Simulation summary

At the LAK on r2SCAN geometries level, an In atom (bonded to 5 O and 1 H; to 5 O without the defect; 2.06 Å from the defect) at interstitial H (charge -1; as H on metal; nearest metals Zn at 1.6 Å, In at 2.1 Å, Ga at 2.3 Å, Ga at 2.9 Å and Ga at 3.0 Å) in amorphous InGaZnO4 (cooled at 270 K/ps) (remark: such values missed their lab check, which had only other elements; a learned potential made the glass; usually not the lowest form at this charge; the sign means little, as η is near 1) shows a quadrupole coupling C_Q of ¹¹⁵In of 123 MHz.